First-principles data

When RhNiMg2 (P4/mmm, no. 123) is calculated with HSE06 hybrid DFT, the computed VBM–CBM gap is 0.00 eV.
We ran HSE12 on Ba4LaNd3N4 (I4mm, no. 107) and found that its computed VBM–CBM gap is 0.00 eV.